DFT results

Task: estimate the r²SCAN result for the (112) surface of La2MgO4 in P42/ncm.
Answer: surface energy 1.11 J/m2

Q: What does r²SCAN give for the (0001) surface of B6TeO12 in R-3?
A: The surface energy is 0.17 J/m2.

Q: What does r²SCAN give for the (211) surface of A15 W3Si in Pm-3n?
A: The surface energy is 2.78 J/m2.

Q: What does r²SCAN give for the (11-23) surface of MgZn3GaAsSe4 in R3m?
A: The surface energy is 0.61 J/m2.

Task: estimate the r²SCAN result for the (211) surface of NaZn9Ga2 in I41/amd.
Answer: surface energy 0.80 J/m2

Task: estimate the r²SCAN result for the (100) surface of PrNdW2N6 in Pc.
Answer: surface energy 1.57 J/m2

Q: What does r2SCAN+U give for the (010) surface of Hg3NiO5 in C2/c (treated as non-magnetic)?
A: The surface energy is 0.17 J/m2.

Task: estimate the r2SCAN+rVV10 result for the (110) surface of Ag2HgSiTe2Se2 in C2.
Answer: surface energy 0.40 J/m2

Task: estimate the r²SCAN result for the (101) surface of Cu2AuPSe4 in I-42m.
Answer: surface energy 0.17 J/m2

Q: What does r²SCAN give for the (103) surface of ordered Hf0.5Ti0.5Nb2 in P4/mmm?
A: The surface energy is 2.02 J/m2.

Task: estimate the GGA-PBEsol result for the (110) surface of BaCu4Te2 in Cmmm.
Answer: surface energy 0.44 J/m2

Q: What does r2SCAN+rVV10 give for the (211) surface of Ag3SnGe3SiP6 in I222 (remark: may be polar)?
A: The surface energy is 1.02 J/m2.

Task: estimate the r2SCAN+rVV10 result for the (001) surface of BeSi7B55As7 in P1 (remark: may be polar).
Answer: surface energy 2.77 J/m2

Task: estimate the r²SCAN result for the (10-10) surface of Co5Te8 in P-3m1.
Answer: surface energy 0.65 J/m2

Task: estimate the r²SCAN result for the (10-14) surface of NaVO3 in R3c.
Answer: surface energy 0.47 J/m2

Q: What does r2SCAN+rVV10 give for the (010) surface of Cs4Ba3Bi(CO3)4SeF3 in Pmm2?
A: The surface energy is 0.30 J/m2.

Q: What does r2SCAN+rVV10 give for the (01-13) surface of Na2LiCl2 in P-3m1 (remark: perhaps lowered by a distortion)?
A: The surface energy is 0.27 J/m2.

Q: What does r2SCAN+rVV10 give for the (201) surface of ThS2 in P4/nmm?
A: The surface energy is 0.59 J/m2.

Q: What does r2SCAN+rVV10 give for the (21-30) surface of wurtzite BAs in P63mc?
A: The surface energy is 1.54 J/m2.

Q: What does r²SCAN give for the (11-22) surface of AlB2-type YB2?
A: The surface energy is 1.99 J/m2.

Task: estimate the r²SCAN result for the (11-2) surface of Sb2O2(SO4) in C2/c.
Answer: surface energy 0.26 J/m2

Q: What does r2SCAN+rVV10 give for the (010) surface of InSi2P in Pmm2?
A: The surface energy is 0.83 J/m2.

Q: What does GGA-PBEsol give for the (2-1-11) surface of Hf3O in P-31m?
A: The surface energy is 1.90 J/m2.

Q: What does r²SCAN give for the (011) surface of TlAu3S2 in Ima2?
A: The surface energy is 0.45 J/m2.

Task: estimate the r2SCAN+rVV10 result for the (001) surface of SrCa2PbTe4 in P4/mmm.
Answer: surface energy 0.41 J/m2

Task: estimate the r2SCAN+rVV10 result for the (100) surface of Cs5RbIn2Bi2As2 in C2/m.
Answer: surface energy 0.22 J/m2

Q: What does r²SCAN give for the (110) surface of PtSnO4 in I41md?
A: The surface energy is 1.76 J/m2.

Task: estimate the r2SCAN+rVV10 result for the (10-12) surface of In2Sn in P-3m1.
Answer: surface energy 0.50 J/m2

Task: estimate the r²SCAN result for the (100) surface of KNbN2 in I-42d.
Answer: surface energy 1.53 J/m2

Task: estimate the r2SCAN+rVV10 result for the (132) surface of PoSe3 in Cmcm.
Answer: surface energy 0.30 J/m2

Task: estimate the r2SCAN+U result for the (100) surface of K3VO4 in P213.
Answer: surface energy 0.39 J/m2

Q: What does r²SCAN give for the (01-11) surface of CoNi2Be3 in P-3m1 (treated as non-magnetic)?
A: The surface energy is 3.00 J/m2.